Crystal, Symmetry, Case, Functional, Theoretical maximum gap around the Fermi energy [eV], Theoretical highest occupied to lowest unoccupied eigenvalue gap [eV]
Sn3PtS4Se4, Pm, "neutral O interstitial, 24-atom cell", optB88-vdW, 0.561, 0.561